Calculations on hexagonal Zr$_5$SiBi$_3$ (space group No. 193) with r²SCAN yield an ε$_1$ at 633 nm of -1.4 and an imaginary relative permittivity (2nk) at 633 nm of 19.